| Compound | Space group | System | Functional | Remark | Result |
|---|---|---|---|---|---|
| triclinic CaGe2O5 | - | C_O defect (site 1 of 5), substituted fraction x = 1/20 | HSE | - | lattice constant a 5.493 Å; lattice constant b 5.543 Å; lattice constant c 7.003 Å; mean distance from the doped site to its 2 nearest neighbours 1.918 Å; change in volume per atom 2.235 % |
| ordered ZnS0.25Se0.75 | Cm | S_Se (q = 0) defect (site 2 of 3), vs. pure elements, 32 atoms/cell | HSE | - | defect formation energy -0.2 eV |
| AgNiO2 | C2/c | (001) surface, 7.4 Å film | r²SCAN | - | net moment 0.3 μB/atom |
| β-YbBO3 | - | V_Yb (q = 0) defect, simulation box of 40 atoms | mBJ | 4f moments left out | net spin moment of the cell 3 μB; largest spin moment on one atom 0.413 μB |
| ordered NaNbSe1.5S0.5 | P3m1 | - | WC | doubtful: it includes the strain energy of another functional's geometry | energy of formation -1.1 eV/atom |
| LuAlO3 | Pm-3m | - | GGA-PBEsol | - | hole mass (harmonic mean over directions) 0.721 m_e |
| ScPb2BiO6 | P21/c | - | N12 | doubtful: it includes the strain energy of another functional's geometry | energy of formation -1.6 eV/atom |
| Si2CSn(100) surface | Fmm2 | t_film = 16.5 Å | r2SCAN+SOC | - | ionization energy 4.8 eV |